Simulation summary

formula	symmetry	case	theory	remark	result	expt.
NbCoPb	#216	-	PBEsol	-	ν (Hill average) 0.316; longitudinal sound speed in the polycrystalline material 4.737 km/s; polycrystalline transverse sound velocity 2.455 km/s; Debye temperature derived from elastic moduli 313.6 K	-
CsCl-type CsI	#221	under 1 GPa	LDA	-	ν (Hill average) 0.266; longitudinal sound speed in the polycrystalline material 2.692 km/s; polycrystalline transverse sound velocity 1.521 km/s; Debye temperature derived from elastic moduli 146.4 K	CsI (CsCl structure, Pm-3m) at ambient pressure: longitudinal speed of sound = 2.212 km/s (polycrystal, derived from elastic constants and density, VRH average), transverse speed of sound = 1.267 km/s (polycrystal, derived from elastic constants and density, VRH average), Debye temperature = 128 K (calorimetric, near 0 K, low-temperature specific heat); CsI (CsCl type, Pm-3m) at ambient pressure: Poisson's ratio = 0.26
Ni₈LiCu₃	#164	-	PBEsol	-	ν (Hill average) 0.304; longitudinal sound speed in the polycrystalline material 5.853 km/s; polycrystalline transverse sound velocity 3.106 km/s; Debye temperature derived from elastic moduli 470.5 K	-
ZrIrP	#216	-	LDA	-	ν (Hill average) 0.347; longitudinal sound speed in the polycrystalline material 5.288 km/s; polycrystalline transverse sound velocity 2.558 km/s; Debye temperature derived from elastic moduli 330.5 K	-
BaSiCl₆	#225	-	PET-MAD-S 1.6+D3(BJ) (machine-learned potential)	-	ν (Hill average) 0.350	-
Zr₆InSi	#200	-	PBEsol	-	ν (Hill average) 0.322; longitudinal sound speed in the polycrystalline material 4.958 km/s; polycrystalline transverse sound velocity 2.541 km/s; Debye temperature derived from elastic moduli 309.4 K	-
RbKNaAs	#216	-	PBEsol	doubtful	ν (Hill average) 0.331; polycrystalline transverse sound velocity 1.496 km/s; Debye temperature derived from elastic moduli 161.6 K	-
Cu₃BiS₄	#215	-	HSE06	-	ν (Hill average) 0.336; longitudinal sound speed in the polycrystalline material 4.396 km/s; polycrystalline transverse sound velocity 2.184 km/s; Debye temperature derived from elastic moduli 267.3 K	-
W3Ga	Pm-3n	-	r2SCAN	-	ν (Hill average) 0.275; longitudinal sound speed in the polycrystalline material 5.289 km/s; polycrystalline transverse sound velocity 2.946 km/s; Debye temperature derived from elastic moduli 392.9 K	-
changchengite (IrBiS)	-	-	r2SCAN	-	ν (Hill average) 0.252; longitudinal sound speed in the polycrystalline material 4.509 km/s; polycrystalline transverse sound velocity 2.597 km/s; Debye temperature derived from elastic moduli 317.5 K	-
BaPt₄Cd	#216	-	PBEsol	-	ν (Hill average) 0.353; longitudinal sound speed in the polycrystalline material 3.766 km/s; polycrystalline transverse sound velocity 1.797 km/s; Debye temperature derived from elastic moduli 225.3 K	-
TiRuCoGa	#216	-	PBEsol	-	ν (Hill average) 0.285; longitudinal sound speed in the polycrystalline material 6.427 km/s; polycrystalline transverse sound velocity 3.522 km/s; Debye temperature derived from elastic moduli 499.7 K	-
MnCoRhSn	#47	-	PBEsol	-	ν (Hill average) 0.328; longitudinal sound speed in the polycrystalline material 5.311 km/s; polycrystalline transverse sound velocity 2.688 km/s; Debye temperature derived from elastic moduli 371.6 K	-
Sr6GeO8	Fm-3m	-	rigid-ion Morse (force field)	-	ν (Hill average) 0.254; longitudinal sound speed in the polycrystalline material 5.399 km/s; polycrystalline transverse sound velocity 3.101 km/s; Debye temperature derived from elastic moduli 399.0 K	-
ZrAgGa	#38	-	PBEsol	-	ν (Hill average) 0.289; longitudinal sound speed in the polycrystalline material 4.953 km/s; polycrystalline transverse sound velocity 2.696 km/s; Debye temperature derived from elastic moduli 343.2 K	-
Cs₃NaS	#221	-	SOGGA	-	ν (Hill average) 0.274; longitudinal sound speed in the polycrystalline material 2.395 km/s; polycrystalline transverse sound velocity 1.336 km/s; Debye temperature derived from elastic moduli 112.5 K	-
La2YHf	Pmmm	-	PBEsol	-	ν (Hill average) 0.253; longitudinal sound speed in the polycrystalline material 3.183 km/s; polycrystalline transverse sound velocity 1.830 km/s; Debye temperature derived from elastic moduli 196.2 K	-
Mn3VSe8	P-3m1	-	rVV10	-	ν (Hill average) 0.294	-
Sr₂HfAlO₆	#225	-	PBEsol	-	ν (Hill average) 0.267; longitudinal sound speed in the polycrystalline material 6.648 km/s; polycrystalline transverse sound velocity 3.748 km/s; Debye temperature derived from elastic moduli 538.4 K	-
Na₂LiVS₂Se₂	#3	-	PBEsol	doubtful: two programs disagree under PBEsol	ν (Hill average) 0.334; polycrystalline transverse sound velocity 1.348 km/s; Debye temperature derived from elastic moduli 136.8 K	-
Ta₃Ir	#223	-	HSE06	-	ν (Hill average) 0.268; longitudinal sound speed in the polycrystalline material 5.042 km/s; polycrystalline transverse sound velocity 2.837 km/s; Debye temperature derived from elastic moduli 366.1 K	-
ZrCdAg2	I-4m2	-	PBEsol	-	ν (Hill average) 0.371	-
CuAgCoBr4	I-4	-	PBEsol	-	ν (Hill average) 0.322; longitudinal sound speed in the polycrystalline material 2.380 km/s; polycrystalline transverse sound velocity 1.220 km/s; Debye temperature derived from elastic moduli 136.8 K	-
Zn₂PtAg	#47	-	PBEsol	-	ν (Hill average) 0.365; longitudinal sound speed in the polycrystalline material 4.090 km/s; polycrystalline transverse sound velocity 1.886 km/s; Debye temperature derived from elastic moduli 258.9 K	-
SrZn3O4	Pm-3m	-	PBEsol	-	ν (Hill average) 0.288; longitudinal sound speed in the polycrystalline material 6.182 km/s; polycrystalline transverse sound velocity 3.375 km/s; Debye temperature derived from elastic moduli 493.0 K	-
TaSn	#198	-	PBEsol	-	ν (Hill average) 0.357; longitudinal sound speed in the polycrystalline material 4.207 km/s; polycrystalline transverse sound velocity 1.984 km/s; Debye temperature derived from elastic moduli 246.7 K	-
Ba₂ZrPtO₆	#225	-	PBEsol	-	ν (Hill average) 0.273; longitudinal sound speed in the polycrystalline material 6.126 km/s; polycrystalline transverse sound velocity 3.424 km/s; Debye temperature derived from elastic moduli 475.8 K	-
Ta₃PtN	#221	-	BEEF-vdW	-	ν (Hill average) 0.340; longitudinal sound speed in the polycrystalline material 4.752 km/s; polycrystalline transverse sound velocity 2.339 km/s; Debye temperature derived from elastic moduli 316.3 K	-
Sc₆Sn₂N	#225	-	PBEsol	-	ν (Hill average) 0.280; longitudinal sound speed in the polycrystalline material 5.450 km/s; polycrystalline transverse sound velocity 3.012 km/s; Debye temperature derived from elastic moduli 371.5 K	-
Li₆PO₅I	#216	-	PBEsol	-	ν (Hill average) 0.245; longitudinal sound speed in the polycrystalline material 5.864 km/s; polycrystalline transverse sound velocity 3.405 km/s; Debye temperature derived from elastic moduli 500.5 K	-
NbIrPb	#216	-	LDA	-	ν (Hill average) 0.353; longitudinal sound speed in the polycrystalline material 4.401 km/s; polycrystalline transverse sound velocity 2.096 km/s; Debye temperature derived from elastic moduli 259.3 K	-
AlIrF₆	#148	-	r2SCAN	doubtful: two programs disagree under PBEsol	ν (Hill average) 0.186	-